First-principles data

| Crystal | Case | Functional | Remark | ²⁰⁹Bi isotropic hyperfine parameter a [MHz] | Anisotropic ²⁰⁹Bi hyperfine constant b (A∥ = a + 2b) [MHz] |
|---|---|---|---|---|---|
| diamond cubic Si | Bi_{Si}-Vac_{Si}, charge +1, spin 1, about Cs symmetry, nucleus: Bi with 3 Si at 2.74 to 2.77 Å, part of the defect, 3.31 Å from the atom with the most spin | DD-PBE0 on HSE06 geometries | the ground state is unsure; the isotropic part lacks core polarization | 2856 | 20.5 |
| sapphire (Al2O3) | Bi on Al's site, charge -1, spin 1/2, about C3 symmetry, nucleus: Bi with 3 O at 2.14 Å, part of the defect and with the most spin | PBEsol on HSE06 geometries | the isotropic part lacks core polarization | -500 | 878 |